{"compound": "hexagonal La2O3", "space_group": "P-3m1", "system": "Y on La's site next to a vacancy of O, charge -1, spin 1/2, on the O site with 6 La at a mean 2.73 Å, about C1 symmetry", "method": "DD-PBE0 on HSE06 geometries", "remark": "this charge is never the stable one; the defect's images may have set the spin's place", "total net spin on lanthanum atoms [electrons]": 0.44, "total net spin on oxygen atoms [electrons]": 0.48, "total net spin on yttrium atoms [electrons]": 0.08}